Computed values

Task: estimate the HSE06 result for TlIn2GaTe4 in I222.
Answer: calculated direct band gap 0.55 eV

Task: estimate the HSE06 result for CaSc2O4 in Cmce.
Answer: calculated direct band gap 4.99 eV, calculated density 3.19 g/cc and ΔE vs. competing phases 216 meV/atom
Experimentally, CaSc2O4 (Pnma) has a density of 3.89 g/cm³.

Q: What does HSE06 give for LuCd4O(BO3)3 in Cm?
A: The calculated direct band gap is 3.86 eV.

Q: What does HSE06 give for Sc2TiO5 in Cmcm?
A: The calculated direct band gap is 5.03 eV.

Q: What does HSE06 give for Tl6Si2O7 in P-3?
A: The calculated direct band gap is 2.18 eV.

Task: estimate the HSE06 result for GaSm₃O₆ in #36 (remark: 4f levels left out).
Answer: calculated direct band gap 5.47 eV

Q: What does r2SCAN give for AlTa3O9 in Pmc21?
A: The calculated direct band gap is 3.45 eV.

Q: What does HSE06 give for ReNa₅O₆ in #12?
A: The calculated direct band gap is 3.74 eV.

Q: What does HSE06 give for Zn₃Ba₂F₁₀ in #12?
A: The calculated direct band gap is 7.14 eV.

Q: What does HSE06+D3 give for IrTe₆Cl₃ in #167?
A: The calculated direct band gap is 1.99 eV, the calculated density is 6.46 g/cc and the ΔE vs. competing phases is -4 meV/atom.

Task: estimate the HSE06 result for CdSnSbP in I212121.
Answer: calculated direct band gap 0.38 eV

Task: estimate the HSE06 result for orthorhombic calcium tin oxide.
Answer: calculated direct band gap 4.33 eV, calculated E_gap with SO coupling 4.23 eV, calculated density 5.57 g/cc and ΔE vs. competing phases -9 meV/atom
As measured, it has a band gap of 4.4 eV (orthorhombic perovskite) and a density of 5.572 g/cm³ (perovskite type, X-ray cell volume).